Calculated properties

formula; symmetry; theory; result
CaYAu2In4; Amm2; DFT-r2SCAN; "occupation n_5p per In atom 2.4; barycentre of the filled part of the In 5p band referenced to the Fermi energy -3.14 eV"
LaNi₄P₃; P4/mmm; DFT-r2SCAN; "occupation n_5d per La atom 2.2; barycentre of the filled part of the La 5d band referenced to the Fermi energy -3.19 eV; occupation n_4f per La atom 0.2; barycentre of the filled part of the La 4f band referenced to the Fermi energy -1.94 eV; occupation n_3d per Ni atom 8.8; barycentre of the filled part of the Ni 3d band referenced to the Fermi energy -2.50 eV"
NiPdTe; Pnma; DFT-r2SCAN; "occupation n_5p per Te atom 4.2; barycentre of the filled part of the Te 5p band referenced to the Fermi energy -5.11 eV"
C₁₆H₁₈Br₂N₂NiO₂S₄; P-1; r2SCAN+rVV10; "occupation n_4p per Br atom 4.9; occupied Br 4p band center relative to the valence band maximum -3.80 eV"
PrRh2B2C; I4/mmm; DFT-r2SCAN; "occupation n_5d per Pr atom 1.8; barycentre of the filled part of the Pr 5d band referenced to the Fermi energy -2.98 eV; occupation n_4d per Rh atom 8.2; barycentre of the filled part of the Rh 4d band referenced to the Fermi energy -2.51 eV; occupation n_2p per B atom 2.4; barycentre of the filled part of the B 2p band referenced to the Fermi energy -4.30 eV"
Ba₂NiSb₂; Ibam; r2SCAN+rVV10; "occupation n_5p per Ba atom 6.0; barycentre of the filled part of the Ba 5p band referenced to the Fermi energy -13.72 eV; occupation n_3d per Ni atom 8.9; barycentre of the filled part of the Ni 3d band referenced to the Fermi energy -1.55 eV; occupation n_5s per Sb atom 1.8; barycentre of the filled part of the Sb 5s band referenced to the Fermi energy -8.90 eV"
YPt₆Ga; P4/mmm; DFT-r2SCAN; "occupation n_4p per Ga atom 2.1; barycentre of the filled part of the Ga 4p band referenced to the Fermi energy -5.00 eV"
MoPd₉Ag₂; P4/mmm; DFT-r2SCAN; "occupation n_4d per Mo atom 5.0; barycentre of the filled part of the Mo 4d band referenced to the Fermi energy -3.18 eV; occupation n_4d per Pd atom 9.3; barycentre of the filled part of the Pd 4d band referenced to the Fermi energy -2.68 eV; occupation n_4d per Ag atom 9.8; barycentre of the filled part of the Ag 4d band referenced to the Fermi energy -4.27 eV"
Y₅Rh₂Sn; I4/mcm; DFT-r2SCAN; "occupation n_5p per Sn atom 3.3; barycentre of the filled part of the Sn 5p band referenced to the Fermi energy -2.18 eV"
Ba₄AsSe₃; I4/mmm; r2SCAN+rVV10; "occupation n_4p per Se atom 5.5; barycentre of the filled part of the Se 4p band referenced to the Fermi energy -1.32 eV"
CuTiPS5; P-1; r2SCAN+rVV10; "occupation n_3d per Cu atom 9.6; occupied Cu 3d band center relative to the valence band maximum -2.13 eV; occupation n_3d per Ti atom 2.7; occupied Ti 3d band center relative to the valence band maximum -2.89 eV; occupation n_3p per P atom 2.8; occupation n_3p per S atom 4.5"
C₈H₁₆CuIN₂; C222₁; r2SCAN+rVV10; "occupation n_2p per C atom 2.8; occupied C 2p band center relative to the valence band maximum -6.35 eV; occupation n_5p per I atom 5.5; occupied I 5p band center relative to the valence band maximum -2.71 eV"
Ba₂PmPaS₆; P2₁/c; r2SCAN+rVV10; "occupation n_3p per S atom 4.8; occupied S 3p band center relative to the valence band maximum -1.31 eV"
Ba6AsP3; R3; r2SCAN+rVV10; "occupation n_5p per Ba atom 6.0; occupied Ba 5p band center relative to the valence band maximum -12.92 eV; occupation n_4s per As atom 1.8; occupied As 4s band center relative to the valence band maximum -8.57 eV; occupation n_4p per As atom 5.0; occupied As 4p band center relative to the valence band maximum -0.58 eV"
zinc selenite (ZnSeO₃); Pbca; DFT-r2SCAN; "occupation n_3d per Zn atom 9.9; occupied Zn 3d band center relative to the valence band maximum -4.20 eV; occupation n_4p per Se atom 2.1; occupied Se 4p band center relative to the valence band maximum -4.69 eV; occupation n_2p per O atom 5.0; occupied O 2p band center relative to the valence band maximum -2.79 eV"
delafossite silver nickelate; R-3m; r2SCAN+U; "occupation n_4d per Ag atom 9.6; barycentre of the filled part of the Ag 4d band referenced to the Fermi energy -3.99 eV; occupation n_3d per Ni atom 8.1; barycentre of the filled part of the Ni 3d band referenced to the Fermi energy -3.51 eV; occupation n_2p per O atom 5.0; barycentre of the filled part of the O 2p band referenced to the Fermi energy -4.01 eV"
C₂H₈FN₄O₄P; Cc; r2SCAN+rVV10; "occupation n_2p per C atom 1.8; occupied C 2p band center relative to the valence band maximum -5.94 eV; occupation n_1s per H atom 0.5; occupied H 1s band center relative to the valence band maximum -7.35 eV; occupation n_3p per P atom 1.1; occupied P 3p band center relative to the valence band maximum -5.21 eV"
VCo4Ga5; P4/mmm; DFT-r2SCAN; "occupation n_4p per Ga atom 2.4; barycentre of the filled part of the Ga 4p band referenced to the Fermi energy -4.57 eV"
K₂RaAm₂O₇; I4/mmm; DFT-r2SCAN; "occupation n_3p per K atom 6.0; occupied K 3p band center relative to the valence band maximum -12.46 eV; occupation n_6d per Am atom 1.6; occupied Am 6d band center relative to the valence band maximum -3.21 eV; occupation n_5f per Am atom 5.8; occupied Am 5f band center relative to the valence band maximum -1.36 eV"
Lu₄NiGa₁₂; Im-3m; DFT-r2SCAN; "occupation n_5d per Lu atom 2.5; barycentre of the filled part of the Lu 5d band referenced to the Fermi energy -3.17 eV; occupation n_4f per Lu atom 14; barycentre of the filled part of the Lu 4f band referenced to the Fermi energy -5.20 eV; occupation n_3d per Ni atom 8.9; barycentre of the filled part of the Ni 3d band referenced to the Fermi energy -2.53 eV"
Pb6PoS5; C2/m; r2SCAN+rVV10; "occupation n_6s per Pb atom 1.9; occupied Pb 6s band center relative to the valence band maximum -7.61 eV; occupation n_6p per Pb atom 1.6; occupation n_6p per Po atom 4.3; occupied Po 6p band center relative to the valence band maximum -2.11 eV; occupation n_3p per S atom 4.7"
Sr₆CuBi₂; P-62m; r2SCAN+rVV10; "occupation n_3d per Cu atom 9.9; barycentre of the filled part of the Cu 3d band referenced to the Fermi energy -2.45 eV; occupation n_6s per Bi atom 1.9; barycentre of the filled part of the Bi 6s band referenced to the Fermi energy -10.79 eV; occupation n_6p per Bi atom 5.0; barycentre of the filled part of the Bi 6p band referenced to the Fermi energy -2.31 eV"
Tl₂GaF₈; C2/m; DFT-r2SCAN; "occupation n_4p per Ga atom 0.6; barycentre of the filled part of the Ga 4p band referenced to the Fermi energy -6.26 eV; occupation n_2p per F atom 5.5; barycentre of the filled part of the F 2p band referenced to the Fermi energy -4.97 eV"
Y₆SnS₄; Cmcm; DFT-r2SCAN; "occupation n_4d per Y atom 2.1; occupation n_5s per Sn atom 1.3; barycentre of the filled part of the Sn 5s band referenced to the Fermi energy -7.62 eV; occupation n_5p per Sn atom 3.2; barycentre of the filled part of the Sn 5p band referenced to the Fermi energy -2.22 eV; occupation n_3p per S atom 4.6"